Computed values

Crystal, Space group, Method, Remark, "(ρ₀λ)_a, constant mean free path [×10⁻¹⁶ Ω m²]", ρλ along the b axis at constant λ [×10⁻¹⁶ Ω m²], ρ₀λ product along c (constant mean free path approximation) [×10⁻¹⁶ Ω m²], Orientation-averaged ρ₀λ figure of merit in the constant-mean-free-path approximation [×10⁻¹⁶ Ω m²]
In4NiCa, No. 63, TASK, not checked against measurements, 12.5, 21.8, 17.0, 16.3